Simulation summary

## BHF2* dissociation to BHF* + F* at the (110) surface of molybdenum
harmonic transition-state theory on r2SCAN+rVV10//rev-vdW-DF2 results
remark: the same calculation in rev-vdW-DF2 missed its lab check on barriers
log₁₀ of the forward rate constant kf (s⁻¹) at 200 °C: 9.7
log₁₀ of the forward rate constant kf (s⁻¹) at 300 °C: 10.3
log₁₀ of the forward rate constant kf (s⁻¹) at 400 °C: 10.7
log10(k_rev/s⁻¹) at 300 °C, per site at unit coverages: 6.5
log₁₀ of the surface reaction probability per collision from the gas phase at 300 °C: 0.0

## loss of H from cyclo[C(C(C)(CH3))CCC(CH)CHCH]* to the surface, giving cyclo[C(C(C)(CH3))CCC(C)CHCH]* + H*, on Ru(0001)
harmonic transition-state theory on r2SCAN+rVV10//rev-vdW-DF2 results
remark: the same calculation in rev-vdW-DF2 missed its lab check on barriers
log₁₀ of the forward rate constant kf (s⁻¹) at 200 °C: 8.8
log₁₀ of the forward rate constant kf (s⁻¹) at 300 °C: 9.7
log₁₀ of the forward rate constant kf (s⁻¹) at 400 °C: 10.2
log10(k_rev/s⁻¹) at 300 °C, per site at unit coverages: 7.6